Simulation summary

| Formula | Method | Remark | log₁₀ of the second-order rate constant (cm³ molecule⁻¹ s⁻¹) in the infinite-pressure limit at 100 °C | log₁₀ of the second-order rate constant (cm³ molecule⁻¹ s⁻¹) in the infinite-pressure limit at 200 °C | log₁₀ of the second-order rate constant (cm³ molecule⁻¹ s⁻¹) in the infinite-pressure limit at 300 °C | log₁₀ of the second-order rate constant (cm³ molecule⁻¹ s⁻¹) in the infinite-pressure limit at 400 °C |
|---|---|---|---|---|---|---|
| homogeneous gas reaction in which B(CH3)3 and SiH2Cl2 swap ligands to yield BCl(CH3)2 and SiH2ClCH3 | transition-state theory with Eckart tunneling on PBE0-D3(BJ)//ωB97X-D3(BJ) | not checked against measurements | -37.3 | -32.6 | -29.5 | -27.3 |
| gas-phase addition Ta((CH3)3CN)(N(CH3)2)3 + SiH4 → TaH(SiH3NC(CH3)3)(N(CH3)2)3 | transition-state theory with Eckart tunneling on PBE0-D3(BJ)//ωB97X-D3(BJ) | not checked against measurements; may be far slower at low pressure | -19.9 | -18.7 | -17.8 | -17.2 |